Calculated properties

Compound	Symmetry	System	Functional	Remark	Result
rhombohedral germanium monotelluride	-	erbium-on-germanium substitution, chemical potentials referenced to the elemental phases	HSE06	the guest's 4f shell is frozen; not checked against measurements	formation energy with Fermi level in mid gap -2.89 eV; most stable charge with Fermi level in mid gap 1 e; formation energy with Fermi level at valence band top (charge +1) -3.25 eV
3C-carborundum	-	Ti at an interstitial site (Ti_i), with the pure elements as reservoirs	HSE06	a lower state may be missing; a hybrid suits this metal reservoir poorly; not checked against measurements	formation energy with Fermi level in mid gap 5.46 eV; most stable charge with Fermi level in mid gap 3 e; formation energy with Fermi level at valence band top (charge +4) 1.31 eV; formation energy with Fermi level at valence band top (charge +3) 2.12 eV; formation energy with Fermi level at valence band top (charge +2) 3.32 eV; formation energy with Fermi level at valence band top (charge +1) 4.98 eV
cristobalite-like germanium(IV) selenide	I-42d	N incorporated on the Se sublattice (N_Se), with the pure elements as reservoirs	HSE06	a lower state may be missing; not checked against measurements	formation energy with Fermi level in mid gap 2.01 eV; most stable charge with Fermi level in mid gap -1 e; formation energy with Fermi level at valence band top (charge +1) 2.56 eV; formation energy with Fermi level at valence band top (charge 0) 2.69 eV; formation energy with Fermi level at valence band top (charge -1) 3.25 eV
InN (indium mononitride)	-	Al at an interstitial site (Al_i), with the pure elements as reservoirs	HSE06	an unsure finite-size correction; a lower state may be missing; not checked against measurements	formation energy with Fermi level in mid gap -1.31 eV; most stable charge with Fermi level in mid gap 3 e; formation energy with Fermi level at valence band top (charge +3) -2.33 eV
zinc blende cadmium monosulfide	F-43m	Ag incorporated on the Cd sublattice (Ag_Cd), with the pure elements as reservoirs	r2SCAN with HSE06 band edges	not checked against measurements	formation energy with Fermi level in mid gap 2.14 eV; most stable charge with Fermi level in mid gap -1 e
GaAl7N8	Cm	Fe on Al's site, an ordered alloy, on the 2a site with 4 N neighbours at a mean 1.90 Å, with the pure elements as reservoirs	HSE06	a hybrid suits this metal reservoir poorly; not checked against measurements	formation energy with Fermi level in mid gap 3.01 eV; most stable charge with Fermi level in mid gap 0.00 e; formation energy with Fermi level at valence band top (charge +1) 2.67 eV; formation energy with Fermi level at valence band top (charge 0) 3.01 eV; formation energy with Fermi level at valence band top (charge -1) 6.26 eV
rutile tin(IV) oxide	-	H at an interstitial site (H_i), with the pure elements as reservoirs	rev-vdW-DF2 with HSE06 band edges	not checked against measurements	formation energy with Fermi level in mid gap -1.18 eV; most stable charge with Fermi level in mid gap 1 e
β-Si3N4	P63/m	Zn on Si's site, with the pure elements as reservoirs	r2SCAN with HSE06 band edges	not checked against measurements	formation energy with Fermi level in mid gap 3.27 eV; most stable charge with Fermi level in mid gap -2 e
Zn2SnO4 (dizinc stannate)	P4_122	Y incorporated on the Zn sublattice (Y_Zn), on the 4c site with 4 O neighbours at a mean 1.99 Å, with the pure elements as reservoirs	HSE06	a hybrid suits this metal reservoir poorly; not checked against measurements	formation energy with Fermi level in mid gap -5.48 eV; most stable charge with Fermi level in mid gap 1 e; formation energy with Fermi level at valence band top (charge +1) -7.14 eV
cubic boron nitride	-	Ga incorporated on the B sublattice (Ga_B), with the pure elements as reservoirs	rev-vdW-DF2 with HSE06 band edges	not converged with the cell's size; not checked against measurements	formation energy with Fermi level in mid gap 4.87 eV; most stable charge with Fermi level in mid gap 0.00 e
InP (indium monophosphide)	-	Na incorporated on the In sublattice (Na_In), with the pure elements as reservoirs	r2SCAN+rVV10 with HSE06 band edges + a polaron self-interaction correction	not checked against measurements	formation energy with Fermi level in mid gap 2.16 eV; most stable charge with Fermi level in mid gap -1 e
α-tellurium(IV) oxide	-	Ge incorporated on the Te sublattice (Ge_Te), with the pure elements as reservoirs	r2SCAN with HSE06 band edges	not checked against measurements	formation energy with Fermi level in mid gap -0.66 eV; most stable charge with Fermi level in mid gap 0.00 e